Computed values

MgZnGa4O8 [F-43m] / GGA-PBEsol / m_e*: 0.26 m_0
Zn2HgSeTe2 [I-4m2] / TASK / m_e*: 0.11 m_0
copper lead oxide (Cu2PbO2) [C2/c], [001]–[010] shear strain: +1.12% / mBJ / m_e*: 0.45 m_0
delafossite-type copper tantalum nitride, +1.6% isotropic strain within the (10-10) plane / r²SCAN (remark: doubtful) / m_e*: 0.37 m_0